First-principles data

At the DFT-r2SCAN level, a substitutional Pd impurity at the Hf site (Pd_{Hf}) in monoclinic hafnium dioxide in P21/c (q = -2) (remark: such values missed their lab check) shows an initial-state O 1s BE shift vs. the perfect crystal (avg. of 3 atoms, 2.0 Å from defect center) of -0.23 eV, an initial-state chemical shift of the oxygen 1s binding energy for one atom 2.1 Å from the centre of the defect, referenced to the perfect lattice of 0.03 eV, an oxygen 1s initial-state core-level shift (CLS) in binding energy with respect to the pristine crystal, for the one atom with the lower value among 2 inequivalent types 3.0 Å from the center of the defect of -1.07 eV, an initial-state chemical shift of the oxygen 1s binding energy, referenced to the perfect lattice, for the atom with the higher value of 2 distinct kinds lying 3.0 Å from the centre of the defect of -0.96 eV, an oxygen 1s initial-state core-level shift (CLS) in binding energy with respect to the pristine crystal, for the one atom with the lower value among 2 inequivalent types 3.1 Å from the center of the defect of -1.15 eV and an initial-state chemical shift of the oxygen 1s binding energy, referenced to the perfect lattice, for the atom with the higher value of 2 distinct kinds lying 3.1 Å from the centre of the defect of -0.30 eV.